Calculated properties

With vdW-DF3-opt2, we obtain for Ta₆InSn (Pm-3) (remark: doubtful: the cell and its end members may not have kept one structure) an excess enthalpy over a mechanical mixture of Pm-3n Ta₃Sn and Pm-3n Ta₃In of 4.827 meV atom⁻¹.